DFT results

crystal  space group  system  theory  result
rock salt indium monoarsenide  -  substitutional Pt on the In site (PtIn), 1 in 16  DFT-PBEsol  density of states within about 0.4 eV of the Fermi level 0.492 states/eV per atom
D019 Ir3W  P63/mmc, no. 194  substitutional Ta on the Ir site (TaIr), 1 in 18  r2SCAN+SOC  density of states within about 0.4 eV of the Fermi level 0.571 states/eV per atom
Sc2YN3  P-3m1, no. 164  substitutional Zr on the Sc site (ZrSc), 1 in 8  DFT (r2SCAN)  density of states within about 0.4 eV of the Fermi level 0.091 states/eV per atom
Cd4MgSeTe4  Cm, no. 8  neutral Kr in an interstitial position (Kr_i), 30-atom cell  DFT (r2SCAN)  largest shift of a host atom 1.687 Å
SnFe6Si  P4/mmm, no. 123  substitutional Sb on the Sn site (SbSn), 1 in 4  MACE-MPA-0 (machine-learned potential)  substitution energy 0.06 eV
Ga2ZnMg5  P63/mmc, no. 194  substitutional Au on the Mg site (AuMg) (4-fold site), 1 in 30  DFT (r2SCAN)  mean distance from the doped site to its 4 nearest neighbours 2.736 Å; change in volume per atom -0.332 %
(110)-oriented Pt3Co surface  Pmmm, no. 47  4.4 Å film  DFT (r2SCAN)  work function 5.43 eV
(010)-oriented TiZr2N surface  Immm, no. 71  8.1 Å film  PET-OMAD-S (machine-learned potential)  surface energy 1.75 J/m²